DFT results

Compound  Space group  System  Method  Remark  Result
tetragonal (P42/nmc) HfO2 with Ba on 6.25% of the cation sites and Mo on 6.25% of the cation sites  -  stress-free, one quasi-random Hf28Ba2Mo2O64 cell  r²SCAN+rVV10  the tetragonal cell is distorted, and is tetragonal only on average  mean bond length of Mo 1.814 Å
clean m-ZrO<sub>2</sub>(-111)  -  Cl atom (in Cl3Ge; bonded to Ge, and to Zr of the surface; one of 2 alike) of reacted GeCl4 (split into Cl3Ge (on O and Zr) and Cl (on Zr)), coverage = 0.75/nm2  PBEsol ΔSCF on r²SCAN+rVV10 geometries  its lab check passed, but had no case like this; other products may be lower  core-level Cl 2p3/2 binding energy (from the vacuum level of the adsorbate-free surface, calibrated to one measured line) 205.33 eV
H adatom on Ru(10-10)  -  10.1 H/nm² adlayer (7 per cell), weakest-bound atom in its most stable position, in the presence of the other adatoms  rev-vdW-DF2  -  vibrational frequency of H in the fixed host (lowest of three modes) 582 cm⁻¹; vibrational frequency of H in the fixed host (middle of three modes) 816 cm⁻¹; vibrational frequency of H in the fixed host (highest of three modes) 1162 cm⁻¹
aqueous cleavage of the Si-Sb bond of SiH2(OH)-SbH2 (a cluster model of antimony-doped silicon) by acid hydrolysis with H3O⁺  -  extra explicit waters: 3, etchant: 1 M, mechanism: associative  ωB97M-V/C-PCM//B3LYP-D4  this method missed its lab check; probably too high, as the hydronium must stay beside the bond  Gibbs energy of the reactant complex relative to the separated reactants (25 °C) 41.7 kJ/mol; Gibbs energy of the first transition state relative to the separated reactants (2 H transfers, 25 °C) 122.1 kJ/mol; Gibbs energy of the first intermediate relative to the separated reactants (with the bond whole, 25 °C) 90.9 kJ/mol; Gibbs energy of the second intermediate relative to the separated reactants (adduct, 25 °C) 101.9 kJ/mol; Gibbs energy of the third transition state relative to the separated reactants (Si-Sb breaks and H transfer, 25 °C) 104.6 kJ/mol; Gibbs energy of the product complex relative to the separated reactants (25 °C) -24.1 kJ/mol
Ag interstitial in a-LaAlO<sub>3</sub>  -  q = -1, E<sub>F</sub> = E<sub>g</sub>/2 above the VBM, average of the lowest-energy sites of all cells  PBEsol on r²SCAN geometries  not checked against measurements; a learned potential made the glass  solution energy (against bulk Ag) 2.95 eV; solution energy (against a free Ag atom) -0.14 eV
F at the Σ17 (410) symmetric tilt grain boundary ([001] tilt axis) in fcc Cu  -  substitutional at the most open Cu site, one solute per 0.79 nm²  DFT-r2SCAN  this method missed its lab check  segregation energy from a substitutional site in bulk Cu (negative if bound) -0.57 eV
Hf(HN(CH3)2)(N(CH3)2)2(NH2)Cp adsorbed on Hf/N-terminated HfN(100)  -  -  optB88-vdW//rev-vdW-DF2  the same calculation in rev-vdW-DF2 missed its lab check  formation energy (against Hf(s), CH4(g), NH3(g) and H2(g)) 4.70 eV
Zn–S bond oxidation in Zn(OH)(H<sub>2</sub>O)<sub>2</sub>-SH (ZnS cluster model) by aqueous Br<sub>2</sub>  -  multistep oxidation in 1 M etchant with 3 extra explicit solvent waters  ωB97M-V/SMD//B3LYP-D4  this method missed its lab check; includes the metal's uptake of water; the metal may hold too few waters  Gibbs energy of the reactant complex relative to the separated reactants (25 °C) 10.6 kJ/mol; Gibbs energy of the first transition state relative to the separated reactants (S-Br forms, 25 °C) 14.8 kJ/mol; Gibbs energy of the first intermediate relative to the separated reactants (with the bond whole and no new group other than water on the metal, 25 °C) -19.2 kJ/mol; Gibbs energy of the second intermediate relative to the separated reactants (with the bond whole and no new group other than water on the metal after the oxidant has split, 25 °C) -140.4 kJ/mol; Gibbs energy of the third intermediate relative to the separated reactants (with the bond whole and a new group other than water on the metal after the oxidant has split, 25 °C) -164.2 kJ/mol; Gibbs energy of the fourth transition state relative to the separated reactants (Zn-S breaks, 25 °C) -114.3 kJ/mol
Mo  Im-3m  suspended (111)-oriented film, 1.18 nm in thickness,, slab of 13 atomic layers, ordered N adlayer (5.8 atoms/nm²) on the top surface, 300 K, transport along [1-21]  RPBE on rescaled r²SCAN geometries  not checked against measurements  ballistic conductance per width 6.61 G₀/nm; ballistic conductance per cross-sectional area 0.430 ×10¹⁵ S/m²; ratio to the bulk's ballistic conductance per area 0.355; ratio to the bulk's conductivity (at the same constant relaxation time) 0.113; ratio to the clean film's ballistic conductance (along the same crystal direction) 0.860
bixbyite In<sub>2</sub>O<sub>3</sub>  -  defect pair of nitrogen on the oxygen site and an oxygen vacancy, spin-polarized, total moment 1 μB at charge state +2 and 0 μB at charge state +1, not the lowest-energy structure but a metastable one at charge state +1  DFT-HSE06  one charge is never the lowest (negative U); the host also self-traps holes; such energies were too low in their lab check  vertical emission energy if radiative (hole capture at charge +1) 0.26 eV; vertical photoionization energy (hole release from charge +2) 2.25 eV
wurtzite-type GaN with strontium substituted on 16.7% and tin on 16.7% of the cation sites  -  zero stress, one Ga<sub>32</sub>Sr<sub>8</sub>Sn<sub>8</sub>N<sub>48</sub> SQS supercell, coherent switching path through the planar layered-hexagonal structure  HSE06 on r²SCAN+rVV10 geometries  not checked against measurements  switching barrier 373.0 meV per formula unit
amorphous In-Zn oxide (In:Zn = 5:1)  -  In atom (bonded to 5 O; to 6 O without the defect; 3.66 Å from the defect) at an O vacancy with one H 2.8 Å away (charge -1; as H on metal; the missing O was bonded to 2 In and 1 Zn; the metals nearest to the vacant site are In at 1.8 Å, Zn at 1.9 Å, In at 2.5 Å, Zn at 2.7 Å and In at 3.6 Å)  DFT-r2SCAN  such values missed their lab check, which had only other elements; a learned potential made the glass; it may ionize in a larger cell; metals trap two of the electrons, and in HSE06 such forms are almost never as stable as charge +1  quadrupole coupling C_Q of ¹¹⁵In 296 MHz; field-gradient asymmetry η 0.48
GeSe glass  -  reaction Ge-Ge + NH3 → Ge-NH2 + H-Ge of one molecule with one Ge-Ge bond, d(Ge–Ge) = 2.6 Å for a single typical bond, attacked Ge: 3 Se, 1 Ge, leaving Ge: 2 Se, 1 Ge, at 94/103° to the bond  PBE0-D3(BJ) on r²SCAN+rVV10 geometries  barely checked against measurements; a learned potential made the glass; other bonds change too; probably about 0.2 eV too low, to judge by coupled cluster on molecules; includes the molecule's move from another atom, where it may react more easily; the attacked bond doesn't fully break  activation barrier (from the molecule's lowest state beside the bond) 2.02 eV
amorphous InGaZnO4  -  reaction Zn-O + HCl → Zn-Cl + H-O of one molecule with one Zn-O bond, at one 1.98 Å bond picked as typical, with the attacked Zn bonded to 4 O, and the leaving O to 3 Zn and 1 In at angles of 86°, 109° and 114° to the bond, before the molecule comes  r²SCAN+rVV10  a learned potential made the glass  Bader charge of the attacked Zn 1.28 e; Bader charge of the leaving O -1.26 e
clean h-La<sub>2</sub>O<sub>3</sub>(0001) surface  -  ordered monolayer of the carboxylic acid C13H26O2 (R-COOH → RCOO* + H*, R = dodecyl, H* on a surface anion), Γ = 2.99 molecules nm⁻², 2/cell  r²SCAN+rVV10 on rev-vdW-DF2 geometries  not checked against measurements; includes a rearrangement of the surface  reaction energy per molecule (from the uncoated surface and the gas, negative if favourable) -2.97 eV
YPtGe<sub>2</sub>  Immm  structure optimized with r2SCAN, axes chosen so that c > b > a  r²SCAN + Boltzmann transport with a constant mean free path  this method missed its lab check; so anisotropic that a polycrystal's value can lie far from the mean  ordinary weak-field Hall coefficient at 295 K (negative if electron-like) (field along a) 1.74 ×10⁻¹⁰ m³/C; ordinary weak-field Hall coefficient at 295 K (negative if electron-like) (field along b) 2.37 ×10⁻¹⁰ m³/C; ordinary weak-field Hall coefficient at 295 K (negative if electron-like) (field along c) 7.36 ×10⁻¹⁰ m³/C; ordinary weak-field Hall coefficient at 295 K (negative if electron-like) (averaged over directions) 3.82 ×10⁻¹⁰ m³/C
H-covered In0.5Ga0.5P(001)-2×2  -  reaction Ga(C2H5)3(g) + H* → Ga(C2H5)2* + C2H6(g) (exchange with a surface group; the molecule's C atom bonds to the surface group's H atom, and the rest of the molecule stays on the surface) at a surface P atom, one H on each dimer, 1.28 nm² cell  RPBE//r²SCAN+rVV10  not checked against measurements; one random arrangement of the alloy  adsorption energy before reaction (negative if bound) 0.22 eV; reaction energy (from the separated reactants to the separated products) -0.50 eV; reaction energy (from the separated reactants to the adsorbed products, before desorption) -0.33 eV; desorption energy of the gaseous product -0.17 eV
reaction Cu(dmap)* + H* → Cu* + Hdmap* on Al/Cu-terminated η2-CuAl(001) (axes b < c < a)  -  Hdmap: 1-dimethylamino-2-propanol, dmap: 1-dimethylamino-2-propoxide  RPBE//rev-vdW-DF2  this method puts whole depositions too far uphill  reaction energy (each species adsorbed separately) 1.20 eV
bare wz-ZnO(10-10) slab  -  etch step SF4(g) → F (on 2 Zn) + SF3 (on 1 O) (SF4 breaking its S-F bond), supercell cross-section 1.34 nm²  HSE06-D3(BJ)//r²SCAN+rVV10  not checked against measurements  reaction energy (from the separated reactants to the product) -1.31 eV
clean Ta(110) single-crystal surface  -  ordered monolayer of the sulfonic acid C8H18O3S (R-SO3H → RSO3* + ½ H2, R = octyl)  r²SCAN+rVV10 on rev-vdW-DF2 geometries  this kind of calculation missed its lab check  packing density with the lowest energy per molecule (out of 3.72, 4.35 and 5.21) 3.72 molecules/nm²
oxygen vacancy with incorporated nitrogen near the interface between amorphous Al<sub>2</sub>O<sub>3</sub> and the amorphous InGaZnO<sub>4</sub> beneath it  -  0.7 Å deep in a-InGaZnO<sub>4</sub>, measured from interface 2  DFT-HSE06  one site in one model; the glass itself may hold the carrier; the passivant doesn't stay bonded at the defect; includes a wider rearrangement of the stack; an unsure charge correction; its depth differs with its charge; this method missed its lab check  transition level above valence band of amorphous InGaZnO4 (+5/+1) 1.73 eV
amorphous In-Ga-Zn oxide (In:Ga:Zn = 2:1:1)  -  In atom (bonded to 5 O; to 6 O without the defect; 3.80 Å from the defect) at interstitial H (charge -1; as a hydroxyl; nearest metals In at 2.4 Å, Ga at 2.5 Å, In at 2.8 Å, In at 2.8 Å and In at 3.2 Å)  DFT-r2SCAN  such values missed their lab check, which had only other elements; a learned potential made the glass; it may ionize in a larger cell; metals trap two of the electrons, and in HSE06 such forms are almost never as stable as charge +1; includes a lasting rearrangement of the glass  quadrupole coupling C_Q of ¹¹⁵In 236 MHz; field-gradient asymmetry η 0.46
adsorbed MoO<sub>2</sub>Br<sub>2</sub> reacting with adsorbed Si to give adsorbed MoO<sub>2</sub>Br plus adsorbed SiBr on the Si-terminated (110) surface of Mo<sub>3</sub>Si precovered with 17.7 Si per nm²  -  cell cross-section 1.35 nm^2  harmonic transition-state theory on optB88-vdW//rev-vdW-DF2  the same calculation in rev-vdW-DF2 missed its lab check on clean surfaces' barriers; the surface itself rearranges; the layer rearranges into a higher form than its reference, and a lower one may exist; the search may have missed a lower arrangement of the layer; a lower path, on which other bonds change too, may exist  log10 of the backward rate constant in s⁻¹ (300 °C, per site at unit coverages) 5.3
Si dangling bond backed by two O and one Si near the SiO<sub>2</sub>/Si(001) interface (model 2)  -  0.9 Å into the amorphous SiO2 from interface 1, total charge +1, reaction: Si-H → bare Si + H on a nearby anion  DFT-r2SCAN  one path at one site in one model; the same calculation in HSE06 missed its lab check  reverse barrier 0.08 eV